Computed values

compound  system  method  remark  result
Be (10-11)/CuNbO3 (110)  -  r²SCAN+rVV10 with HSE06 band edges  this method failed a lab check: a barrier's change between two metals on one substrate  E_c − E_F at the interface 0.45 eV; E_F − E_v at the interface 1.79 eV
YB2 (11-20)/Cu2CdGeSe4 (001)  -  r²SCAN+rVV10 with HSE06 band edges  this method failed a lab check: a barrier's change between two metals on one substrate  E_c − E_F at the interface 0.10 eV; E_F − E_v at the interface 0.73 eV
Ta2GaC (0001)/MgS (100)  -  r²SCAN+rVV10 with HSE06 band edges  this method failed a lab check: a barrier's change between two metals on one substrate  E_c − E_F at the interface 0.59 eV; E_F − E_v at the interface 3.24 eV
CaSi on Si(110), with segregated Be  -  r²SCAN with HSE06 band edges  this method failed its lab check  E_c − E_F at the interface 0.74 eV; E_F − E_v at the interface 0.38 eV
Nb4N5/ZnO (000-1) Schottky contact  -  r²SCAN with HSE06 band edges  this method failed its lab check  E_c − E_F at the interface 0.23 eV; E_F − E_v at the interface 2.27 eV
Pnma PdGe(011) on I4/mmm K2MgH4(001)  -  r²SCAN+rVV10 with HSE06 band edges  this method failed a lab check: a barrier's change between two metals on one substrate  E_c − E_F at the interface 2.70 eV; E_F − E_v at the interface 1.90 eV
FeGe/GaN (10-10) Schottky contact  -  r²SCAN with HSE06 band edges  this method failed its lab check  E_c − E_F at the interface 1.09 eV; E_F − E_v at the interface 2.06 eV
Pd3B on AlGaN2(000-1)  -  r²SCAN with HSE06 band edges  this method failed its lab check  E_c − E_F at the interface 1.88 eV; E_F − E_v at the interface 2.30 eV
HfMo2/c-BN (110) Schottky contact  -  r²SCAN with HSE06 band edges  this method failed its lab check  E_c − E_F at the interface 3.00 eV; E_F − E_v at the interface 2.78 eV
P-6m2 MoP(10-11) on Imma Zn2SnO4(100) [spinel (110)]  -  r²SCAN+rVV10 with HSE06 band edges  this method failed a lab check: a barrier's change between two metals on one substrate  E_c − E_F at the interface 0.36 eV; E_F − E_v at the interface 2.46 eV
TmMg (100)/MgAl2O4 (100)  -  r²SCAN+rVV10 with HSE06 band edges  this method failed a lab check: a barrier's change between two metals on one substrate; 4f levels left out  E_c − E_F at the interface 1.99 eV; E_F − E_v at the interface 5.28 eV
Fm-3m ThN(100) on P-4m2 InGaAs2(001) [zincblende (100)]  -  r²SCAN+rVV10 with HSE06 band edges  this method failed a lab check: a barrier's change between two metals on one substrate  E_c − E_F at the interface -0.03 eV; E_F − E_v at the interface 0.59 eV
HfSi2/Si (001) Schottky contact, with Ti segregation  -  r²SCAN with HSE06 band edges  this method failed its lab check  E_c − E_F at the interface 0.33 eV; E_F − E_v at the interface 0.79 eV
NiSi(001)/Si(001) interface with B substituted for Si  impurity sheet density 1.12×10¹⁴ cm⁻²  HSE06 hybrid DFT  another sort of site lies lower; an idealized interface; the same calculation in r2SCAN failed its lab check  electron SBH 0.91 eV; p-type Schottky barrier height 0.24 eV
film of a-Zr0.8Hf0.2O2 on 4H-SiC  -  r²SCAN with hybrid band edges  a learned potential made the glass; this method failed a lab check: barrier for electrons  conduction-edge offset (Zr0.8Hf0.2O2 relative to 4H-SiC) 0.333 eV
Bi/AlAs (001) Schottky contact  -  r²SCAN with HSE06 band edges  this method failed a lab check: a barrier's change between two contacts on one III–V crystal; this method failed a lab check: a barrier's change between two nitrides or other such compounds on Si or Ge  E_c − E_F at the interface 0.53 eV; E_F − E_v at the interface 1.46 eV
Nb3B4 (001)/4H SiC (10-10)  -  r²SCAN+rVV10 with HSE06 band edges  this method failed a lab check: a barrier's change between two metals on one substrate  E_c − E_F at the interface 1.58 eV; E_F − E_v at the interface 1.56 eV
TaN (10-10) (P-6m2)/LiC (101)  -  r²SCAN+rVV10 with HSE06 band edges  this method failed a lab check: a barrier's change between two metals on one substrate  E_c − E_F at the interface 3.55 eV; E_F − E_v at the interface 1.09 eV
ZrGe/InAlP2 (001) Schottky contact  -  r²SCAN with HSE06 band edges  this method failed its lab check  E_c − E_F at the interface 1.09 eV; E_F − E_v at the interface 1.14 eV
V (110)/Ca2Pt3O8 (0001)  -  r²SCAN+rVV10 with HSE06 band edges  this method failed a lab check: a barrier's change between two metals on one substrate  E_c − E_F at the interface 1.04 eV; E_F − E_v at the interface 1.92 eV
Mn3Ga (001)/BaO2 (001)  -  r²SCAN+rVV10 with HSE06 band edges  this method failed a lab check: a barrier's change between two metals on one substrate  E_c − E_F at the interface 2.95 eV; E_F − E_v at the interface 0.91 eV
Mg2Y/Ge (110) Schottky contact  -  r²SCAN with HSE06 band edges  this method failed its lab check  E_c − E_F at the interface 0.50 eV; E_F − E_v at the interface 0.15 eV
NiAs (10-10)/RuGa2 (111)  -  r²SCAN+rVV10 with HSE06 band edges  this method failed a lab check: a barrier's change between two metals on one substrate  E_c − E_F at the interface 0.90 eV; E_F − E_v at the interface -0.31 eV
YGa/InAs (110) Schottky contact  -  r²SCAN with HSE06 band edges  this method failed its lab check  E_c − E_F at the interface -0.54 eV; E_F − E_v at the interface 0.79 eV